Within r2SCAN, Pd2Ir3La2B4 (space group Fmmm) is found to have a 4d-projected electron count per Pd site in the occupied bands of 9.1, an occupied Pd 4d band centre relative to EF of -4.06 eV, a 2p-projected electron count per B site in the occupied bands of 2.4 and an occupied B 2p band centre relative to EF of -4.48 eV.

BeO2H2 (space group P4_12_12) was studied in r2SCAN, where its minimum oxygen–hydrogen bond distance d_min equals 0.97 Å and its minimum beryllium–oxygen bond distance d_min equals 1.63 Å.

C16H12O2 (space group P21) was studied in r²SCAN+rVV10, where its energy above the convex hull equals 189 meV per atom, its cohesive energy (E_coh) equals 5.35 eV/atom and its mass density equals 1.39 g/cm³.

Cs2Na3Br5 (space group C2/m) was studied in r²SCAN+rVV10, where its energy above the convex hull equals 38 meV per atom, its cohesive energy (E_coh) equals 3.10 eV/atom and its mass density equals 3.58 g/cm³.

BiSn2Pd8 (space group Immm) was studied in r2SCAN, where its ρλ product along the least favorable axis equals 20.6 ×10⁻¹⁶ Ω m².

Within r2SCAN, LaPdAuAl2 (space group P4/nmm) is found to have a 400–700 nm absorption cross section per volume of a sphere in water in the small-particle limit of 29 μm²/μm³ and a 700–1350 nm absorption cross section per volume of a sphere in water in the small-particle limit of 5.5 μm²/μm³.

Within r2SCAN, Al20Ti2Yb (space group Fd-3m) is found to have a ħω_p (intraband, unscreened) of 2.79 eV, a lowest plasmon energy ħω_pl of 15.97 eV, a Q_LSP (−ε′/ε″) at 633 nm of 0.46, an absorptance averaged over the solar spectrum in the opaque limit of 27 %, a luminous transmittance of a 10 nm thick film of 12 % and a mean imaginary part of the interband dielectric function from 800 to 2500 nm of 94.

ZnSrB2O5 (space group C2) was studied in r²SCAN + spin-orbit coupling, where its energy separation of the spin-split valence bands equals 17 meV and its conduction-band spin splitting equals 0.00 meV.

Ca3AlSb3 (space group Pnma) was studied in r²SCAN+rVV10, where its mean Bader atomic volume of calcium equals 15.3 Å³, its mean Bader atomic volume of aluminum equals 11.1 Å³ and its mean Bader atomic volume of antimony equals 49.4 Å³.

PtPmRa2O6 (space group Fm-3m) was studied in HSE06 (remark: 4f moments left out), where its maximum magnitude of the atomic-sphere moment μ(Pt) equals 0.35 μ_B.

USrF6 (space group Fm-3m) was studied in r²SCAN+U, where its E_form equals -4.03 eV/atom.

Within r²SCAN+U, Tl3CoN6O12 (space group Fm-3) is found to have a shear modulus G of 11.1 GPa, an E of 29.4 GPa, a transverse contraction ratio of 0.32, a mass density of 5.12 g/cm³, a bulk modulus B of 27.4 GPa and a universal anisotropy index A^U of 2.1.